{"compound": "β-Ga2O3", "space_group": "C2/m", "system": "S on O's site next to interstitial Ga", "method": "HSE06", "remark": "S_O–Ga_i(+7) may not be converged; S_O(+4) may not be converged; the host may rearrange around S_O(+4)", "E_bind (Fermi level at the host's own trapped hole's level, > 0 is attractive) [eV]": -2.48}
{"compound": "YAuSi(10-10) surface", "space_group": "P6_3/mmc", "system": "terminated by half a layer of Y over AuSi", "method": "r²SCAN", "mean in-plane tensile surface stress [N/m]": -0.7}